First-principles data

| Compound | Space group | Case | Functional | Remark | Result |
|---|---|---|---|---|---|
| corundum (Al2O3) | - | Y–Zr complex (Y_Al–Zr_Al), charge -1, spin 1, about C1 symmetry, nucleus: O with 2 Al at 1.74 to 1.83 Å, 1 Zr at 2.10 Å and 1 Y at 2.21 Å, 2.1 Å from the atom with the most spin | HSE06 hybrid DFT | - | isotropic hyperfine interaction with the oxygen-17 nucleus 3.66 MHz; electron–nuclear dipolar coupling constant T for ¹⁷O (A∥ = A_iso + 2T) 1.68 MHz; CQ(¹⁷O) -2.17 MHz; η_EFG 0.70; local spin population from Voronoi analysis 0.099 electrons; l = 0 projected spin population in the atom's PAW sphere -0.001 electrons |
| aqueous-phase Hf–O bond scission in the cluster model Hf(OH)3–OY(OH)2(H2O) of doped or mixed HfO2 by a HF + H3O⁺ etchant | - | pathway with the new ligand coordinating to the metal first, 3 additional explicit waters, preformed etchant complex at 1 mol/L | PBE0-D3(BJ)/SMD//B3LYP-D4 | this method missed its lab check; the metal has fewer neighbors than in many solids, so may react far more easily than its film; the metal may hold too few waters; ωB97M-V's barriers on metals are below measured ones; forms with a further bridge, which can be much lower, were left out | Δ‡G at 25 °C (greatest increase from the reactants or any preceding local minimum) 43.0 kJ/mol; log10 of the reaction rate per bond in 1/s from the Eyring equation at 25 °C with the preassociated etchant complex at 1 M 5.3 |
| Ti(N(CH3)2)2Cl2 adsorbed on Si-terminated C54-TiSi2(111) precovered with 8.8 Si per nm² | - | 1.36 nm² cell | rev-vdW-DF2 | - | net Bader charge of the adsorbate -0.25 e; work function change upon adsorption, ΔΦ -0.58 eV; highest-frequency harmonic mode of the adsorbate 3036 cm⁻¹ |
| WC | P-6m2 | V migration by the interstitial mechanism | r2SCAN meta-GGA | - | QTAIM (Bader) net atomic charge of V at the saddle point 0.72 e; transition-state vanadium magnetic moment 0 Bohr magnetons; V_rel (saddle point) 14.9 Å³; d_min(V-C) at the TS 2.14 angstrom; d_min(V-W) at the TS 2.17 angstrom |
| wurtzite GaN | P63mc | Al–Mn complex (Al_Ga–Mn_Ga), charge -1, spin 5/2, about C1 symmetry, nucleus: Al with 4 N at 1.85 to 1.91 Å, part of the defect, 3.18 Å from the atom with the most spin | HSE06 hybrid DFT | the isotropic part lacks core polarization | ²⁷Al principal hyperfine constant Aii (smallest in magnitude) 1.72 MHz; principal ²⁷Al hyperfine coupling of second-largest magnitude 2.01 MHz; largest-magnitude principal value of the ²⁷Al hyperfine tensor 3.57 MHz |
| amorphous indium gallium zinc oxide with an atomic ratio of In:Ga:Zn = 3:2:1 | - | Ga atom (neighbours O at 1.88, 1.94, 1.99, 2.14 and 2.19 Å; H at 1.73 Å; nearest metal In at 2.89 Å; 1.73 Å from the defect) at interstitial H (charge -1; as H on metal; nearest metals Ga at 1.7 Å, Ga at 1.9 Å, Ga at 2.8 Å, Ga at 2.9 Å and In at 3.3 Å) | LAK on r²SCAN geometries | such values missed their lab check; a learned potential made the glass; usually not the lowest form at this charge | ⁷¹Ga quadrupole coupling C_Q (eQV_zz/h) -20.6 MHz; quadrupolar asymmetry 0.42 |
| a-Ta3N5 | - | reaction Ta-N + NH3 → Ta-NH2 + H-N of one molecule with one Ta-N bond, local geometry of one site picked for low-energy transition and final states: 2.2 Å bond from the attacked Ta (6 N ligands) to the leaving N (bound to 3 Ta, angles to the bond 94° and 172°) | PBE0-D3(BJ) on r²SCAN+rVV10 geometries | a learned potential made the glass | computed band gap at Γ of the host cell before the molecule is added 2.97 eV; computed zone-center band gap of the supercell with the intact molecule next to the reaction site 3.02 eV |
| neutral Hf atom interacting with a neutral Hg atom in vacuum | - | lowest electronic state found, classical scattering, repulsive part of the potential, vs. center-of-mass energy | scalar-relativistic PBE0 | not checked against measurements | σMT(E = 100 eV) 5.64 Å²; σMT(E = 300 eV) 3.70 Å²; σMT(E = 1000 eV) 2.21 Å²; σMT(E = 3000 eV) 1.30 Å² |